Computed values

When ordered Ga₀.₅Al₀.₅P (space group P3m1) (+1.5% uniaxial strain along [11-20]) is calculated with optB88-vdW, the mh* (harmonic average over directions) is 0.302 m_e. When BiInGa2O6 (space group R-3) (R-3 order with 100% unlike pairs) is calculated with r²SCAN, the mh* (harmonic average over directions) is 2.220 m_e. We ran AM05 on ordered K₀.₅Na₀.₅H₂N (space group Pm) (remark: doubtful) and found that its mh* (harmonic average over directions) is 1.194 m_e. We ran LAK on ZrSiO4 (space group P-4m2) (on the lattice of ZrTiO4) and found that its mh* (harmonic average over directions) is 0.820 m_e. We ran vdW-DF2 on a sheet of MnSb2Se2Te2 and found that its mh* (harmonic average over directions) is 0.327 m_e and its largest atomic spin magnetic moment is 4.484 μB. We ran r²SCAN on Al3PAs2 (space group Imm2) (+2% uniaxial strain along [010]) and found that its mh* (harmonic average over directions) is 0.297 m_e, its energy relative to the unstrained structure is 3.296 meV per atom and its tension-positive uniaxial stress is 2.374 GPa. When Y₃LaO₆ (space group Cm) (-0.8% uniaxial strain along [001]) is calculated with GGA-PBEsol, the mh* (harmonic average over directions) is 1.010 m_e, the energy relative to the unstrained structure is 0.254 meV per atom and the tension-positive uniaxial stress is -0.517 GPa. When Al₃B₅N₈ (space group Amm2) (at 4 GPa) is calculated with r2SCAN+D3(BJ) (remark: doubtful), the mh* (harmonic average over directions) is 1.079 m_e. When Si₂GeO₆ (space group C222) (+1.6% biaxial strain in the (001) plane) is calculated with GGA-PBEsol (remark: doubtful), the mh* (harmonic average over directions) is 2.801 m_e. We ran GGA-PBE on SnGe₄Si₇ (space group Cm) (+2.25% uniaxial strain along [010], other dimensions held) (remark: doubtful: the gap is so narrow that the bands may be inverted) and found that its mh* (harmonic average over directions) is 0.134 m_e. We ran GFN1-xTB (tight binding) on W3MoSe8 (space group Imm2) (-1.5% biaxial strain in the (010) plane) (remark: doubtful) and found that its mh* (harmonic average over directions) is 0.927 m_e. When InNaClI (space group P4/mmm) is calculated with GGA-PBEsol, the mh* (harmonic average over directions) is 0.137 m_e. We ran GGA-PBEsol on LuScO₃ (space group P2₁/m) (remark: doubtful) and found that its mh* (harmonic average over directions) is 0.848 m_e. When rhombohedral perovskite lanthanum gallate (-1.5% biaxial strain in the (0001) plane) is calculated with GGA-PBEsol (remark: doubtful), the mh* (harmonic average over directions) is 1.614 m_e. We ran rSCAN on barium chloride (space group Pnma) (-2.25% biaxial strain in the (100) plane) and found that its mh* (harmonic average over directions) is 1.268 m_e. We ran GGA-PBE on ordered Mg₀.₅Hg₀.₅S₀.₇₅Se₀.₂₅ (space group R3m) and found that its mh* (harmonic average over directions) is 0.264 m_e.